DFT results

| Formula | Symmetry | Functional | Calculated band gap [eV] |
|---|---|---|---|
| Sn2WMoSe8 | P3m1 | DFT (LDA) | 0.0 |
| ordered Sn0.5Ge0.5Se0.5Te0.5 | P2_1/m | r2SCAN+rVV10 | 0.5 |
| WTiTa2O8 | Cm | DFT-HSE06 | 0.0 |
| ordered HfGa0.75Al0.25 | Pmm2 | r2SCAN+SOC | 0.0 |